When ScTaGe (P4/nmm) is calculated with r2SCAN meta-GGA, the C_abs/V of a small sphere in water (400–700 nm) is 13 μm²/μm³ and the C_abs/V of a small sphere in water (700–1350 nm) is 4.9 μm²/μm³. We ran r2SCAN meta-GGA on tetragonal AuPd5Mg2 (No. 139) and found that its C_abs/V of a small sphere in water (400–700 nm) is 19 μm²/μm³ and its C_abs/V of a small sphere in water (700–1350 nm) is 6.2 μm²/μm³. We ran r2SCAN meta-GGA on orthorhombic Al2TaSc (No. 47) and found that its C_abs/V of a small sphere in water (400–700 nm) is 15 μm²/μm³ and its C_abs/V of a small sphere in water (700–1350 nm) is 5.7 μm²/μm³. When orthorhombic Zn2Ir2B (No. 63) is calculated with r2SCAN meta-GGA, the C_abs/V of a small sphere in water (400–700 nm) is 13 μm²/μm³ and the C_abs/V of a small sphere in water (700–1350 nm) is 6.8 μm²/μm³. We ran r2SCAN meta-GGA on tetragonal Zn2Pd2Ba (No. 139) and found that its C_abs/V of a small sphere in water (400–700 nm) is 27 μm²/μm³ and its C_abs/V of a small sphere in water (700–1350 nm) is 5.7 μm²/μm³. When hexagonal Sn6Nb6Tb (No. 191) is calculated with r2SCAN meta-GGA, the C_abs/V of a small sphere in water (400–700 nm) is 13 μm²/μm³ and the C_abs/V of a small sphere in water (700–1350 nm) is 4.6 μm²/μm³. When tetragonal Pt4Ir (No. 87) is calculated with r2SCAN meta-GGA, the C_abs/V of a small sphere in water (400–700 nm) is 8.8 μm²/μm³ and the C_abs/V of a small sphere in water (700–1350 nm) is 1.6 μm²/μm³. When monoclinic Bi2Sn4In5 (No. 12) is calculated with r2SCAN meta-GGA, the C_abs/V of a small sphere in water (400–700 nm) is 5.4 μm²/μm³ and the C_abs/V of a small sphere in water (700–1350 nm) is 1.2 μm²/μm³. When cubic Ta3CrSr4O12 (No. 229) is calculated with r2SCAN+U, the C_abs/V of a small sphere in water (400–700 nm) is 2.4 μm²/μm³ and the C_abs/V of a small sphere in water (700–1350 nm) is 27 μm²/μm³. When orthorhombic Pd2Sr2Ba (No. 36) is calculated with r2SCAN+rVV10, the C_abs/V of a small sphere in water (400–700 nm) is 28 μm²/μm³ and the C_abs/V of a small sphere in water (700–1350 nm) is 8.5 μm²/μm³. When tetragonal In2PdBaSi (No. 107) is calculated with r2SCAN meta-GGA, the C_abs/V of a small sphere in water (400–700 nm) is 16 μm²/μm³ and the C_abs/V of a small sphere in water (700–1350 nm) is 7.5 μm²/μm³. We ran r2SCAN meta-GGA on hexagonal Sn2Nb (No. 180) and found that its C_abs/V of a small sphere in water (400–700 nm) is 9.4 μm²/μm³ and its C_abs/V of a small sphere in water (700–1350 nm) is 2.8 μm²/μm³. We ran r2SCAN meta-GGA on monoclinic PtCa4N (No. 15) and found that its C_abs/V of a small sphere in water (400–700 nm) is 28 μm²/μm³ and its C_abs/V of a small sphere in water (700–1350 nm) is 13 μm²/μm³. When orthorhombic InZn5Ba2 (No. 63) is calculated with r2SCAN meta-GGA, the C_abs/V of a small sphere in water (400–700 nm) is 24 μm²/μm³ and the C_abs/V of a small sphere in water (700–1350 nm) is 4.8 μm²/μm³. When tetragonal InMgY2N (No. 123) is calculated with r2SCAN meta-GGA, the C_abs/V of a small sphere in water (400–700 nm) is 13 μm²/μm³ and the C_abs/V of a small sphere in water (700–1350 nm) is 5.7 μm²/μm³. We ran r2SCAN meta-GGA on BaCuGa (P213) and found that its C_abs/V of a small sphere in water (400–700 nm) is 21 μm²/μm³ and its C_abs/V of a small sphere in water (700–1350 nm) is 4.6 μm²/μm³. We ran r2SCAN meta-GGA on orthorhombic Mo8W3V (No. 71) and found that its C_abs/V of a small sphere in water (400–700 nm) is 9.5 μm²/μm³ and its C_abs/V of a small sphere in water (700–1350 nm) is 4.3 μm²/μm³. When cubic In2Au (No. 225) is calculated with r2SCAN meta-GGA, the C_abs/V of a small sphere in water (400–700 nm) is 8.3 μm²/μm³ and the C_abs/V of a small sphere in water (700–1350 nm) is 4.5 μm²/μm³. We ran r2SCAN meta-GGA on orthorhombic IrY2B10 (No. 55) and found that its C_abs/V of a small sphere in water (400–700 nm) is 11 μm²/μm³ and its C_abs/V of a small sphere in water (700–1350 nm) is 8.0 μm²/μm³. When tetragonal Ga7ZnBa2 (No. 115) is calculated with r2SCAN meta-GGA, the C_abs/V of a small sphere in water (400–700 nm) is 11 μm²/μm³ and the C_abs/V of a small sphere in water (700–1350 nm) is 5.6 μm²/μm³. We ran r2SCAN meta-GGA on monoclinic Al2Pd8Si (No. 12) and found that its C_abs/V of a small sphere in water (400–700 nm) is 19 μm²/μm³ and its C_abs/V of a small sphere in water (700–1350 nm) is 5.5 μm²/μm³. We ran r2SCAN meta-GGA on Y2Rh5InAl2 (P4/mbm) and found that its C_abs/V of a small sphere in water (400–700 nm) is 20 μm²/μm³ and its C_abs/V of a small sphere in water (700–1350 nm) is 4.5 μm²/μm³. When Sr2Pt (P-62m) is calculated with r2SCAN meta-GGA, the C_abs/V of a small sphere in water (400–700 nm) is 32 μm²/μm³ and the C_abs/V of a small sphere in water (700–1350 nm) is 6.3 μm²/μm³. When La3Rh8Au (R-3m) is calculated with r2SCAN meta-GGA, the C_abs/V of a small sphere in water (400–700 nm) is 13 μm²/μm³ and the C_abs/V of a small sphere in water (700–1350 nm) is 3.2 μm²/μm³. When Sc2HfAlN (P4/mmm) is calculated with r2SCAN meta-GGA, the C_abs/V of a small sphere in water (400–700 nm) is 11 μm²/μm³ and the C_abs/V of a small sphere in water (700–1350 nm) is 4.0 μm²/μm³. We ran r2SCAN meta-GGA on orthorhombic Zn11Tb3 (No. 71) and found that its C_abs/V of a small sphere in water (400–700 nm) is 15 μm²/μm³ and its C_abs/V of a small sphere in water (700–1350 nm) is 4.6 μm²/μm³. We ran r2SCAN meta-GGA on hexagonal RhMoP2 (No. 194) and found that its C_abs/V of a small sphere in water (400–700 nm) is 11 μm²/μm³ and its C_abs/V of a small sphere in water (700–1350 nm) is 3.8 μm²/μm³. When tetragonal In8Ag4Sr (No. 139) is calculated with r2SCAN meta-GGA, the C_abs/V of a small sphere in water (400–700 nm) is 9.2 μm²/μm³ and the C_abs/V of a small sphere in water (700–1350 nm) is 2.2 μm²/μm³. We ran r2SCAN meta-GGA on La3Ni3In8 (C2/m) and found that its C_abs/V of a small sphere in water (400–700 nm) is 14 μm²/μm³ and its C_abs/V of a small sphere in water (700–1350 nm) is 4.8 μm²/μm³. We ran r2SCAN meta-GGA on tetragonal Pt3MgCa2Ge4 (No. 115) and found that its C_abs/V of a small sphere in water (400–700 nm) is 29 μm²/μm³ and its C_abs/V of a small sphere in water (700–1350 nm) is 6.3 μm²/μm³. We ran r2SCAN meta-GGA on rhombohedral PtPd2Ca4 (No. 166) and found that its C_abs/V of a small sphere in water (400–700 nm) is 30 μm²/μm³ and its C_abs/V of a small sphere in water (700–1350 nm) is 7.1 μm²/μm³. We ran r2SCAN meta-GGA on Mg2Pd8Si (Immm) and found that its C_abs/V of a small sphere in water (400–700 nm) is 20 μm²/μm³ and its C_abs/V of a small sphere in water (700–1350 nm) is 4.9 μm²/μm³.